According to r²SCAN, a neutral vacant sulfur site (site 3 of 6) in W3NbS6Te2 in Cm (24-atom cell) (remark: doubtful: the average over energy may be far from the value at the Fermi level itself, and can even change the other way) has an electronic density of states near the Fermi level (within about 0.4 eV) of 0.160 states/eV per atom.
According to v2-sregTM, a hafnium substitutional on tantalum in PtTa2 in I4/mcm (1 in 16) has an electronic density of states near the Fermi level (within about 0.4 eV) of 0.764 states/eV per atom.
According to HSEsol, a palladium substitutional on tantalum (7-fold site) in Ta3B4 in Immm (1 in 15) has an electronic density of states near the Fermi level (within about 0.4 eV) of 0.194 states/eV per atom.
At the GGA-PBEsol level, a gold substitutional on silver (next to 3 In and 6 Sr) in InAgSr in P31m (1 in 9) shows an electronic density of states near the Fermi level (within about 0.4 eV) of 0.583 states/eV per atom.
According to LDA, Fe5Si3 in Cmmm has an electronic density of states near the Fermi level (within about 0.4 eV) of 0.662 states/eV per atom, a spin polarisation of the electronic states near the Fermi level of 8.57 %, a highest spin magnetic moment among all atomic sites of 2.406 Bohr magnetons, a magnetocrystalline anisotropy energy (MAE, easy axis positive) of -0.006 meV atom⁻¹, a K_u of -0.103 MJ/m³ and an orbital magnetic moment of the most magnetic element of 0.010 Bohr magnetons. As measured, Fe5Si3 (D8_8 (Mn5Si3 type), P63/mcm) has an ordered moment of 1.05 μB (for Fe, 0 K, 4d site).
At the GGA-PBEsol level, Nb2AlC MAX phase in P63/mmc shows an electronic density of states near the Fermi level (within about 0.4 eV) of 0.369 states/eV per atom.
At the v2-sregTM level, I substituting for Se (site 1 of 2) in TiPt2S2Se4 in P-3m1 (1 in 16) shows an electronic density of states near the Fermi level (within about 0.4 eV) of 0.428 states/eV per atom.
According to r²SCAN, Lu substituting for Sc (14-fold site) in Sc4O in C2/c (1 in 24) has an electronic density of states near the Fermi level (within about 0.4 eV) of 1.328 states/eV per atom.
At the HSE level, a mercury substitutional on aluminum in Al12V in Im-3 (1 in 24) shows an electronic density of states near the Fermi level (within about 0.4 eV) of 0.426 states/eV per atom.
According to GGA-PBEsol, Ru5Cr in P-62m has an electronic density of states near the Fermi level (within about 0.4 eV) of 0.912 states/eV per atom.
According to rVV10, a gold substitutional on platinum (site 1 of 3) in Pt10Na3Si5 in R32 (1 in 20) has an electronic density of states near the Fermi level (within about 0.4 eV) of 0.318 states/eV per atom.
At the mBEEF level, a neutral Hf-on-Cu antisite in MgHfCuZn in F-43m (32-atom cell) shows an electronic density of states near the Fermi level (within about 0.4 eV) of 0.434 states/eV per atom.
At the HSE level, a calcium substitutional on magnesium (next to 4 Ir, 4 Li and 6 Mg) in IrMgLi2 in P-43m (1 in 8) shows an electronic density of states near the Fermi level (within about 0.4 eV) of 0.262 states/eV per atom.
At the OFR2 level, Al4CuIr3La2 in C222 shows an electronic density of states near the Fermi level (within about 0.4 eV) of 0.679 states/eV per atom.
According to GGA-PBEsol, an aluminum substitutional on germanium in Sc4Ge2Sb in I-42d (1 in 8) has an electronic density of states near the Fermi level (within about 0.4 eV) of 0.733 states/eV per atom.
According to HSE, a lead substitutional on indium in InAu6 in P4/mmm (1 in 4) has an electronic density of states near the Fermi level (within about 0.4 eV) of 0.274 states/eV per atom.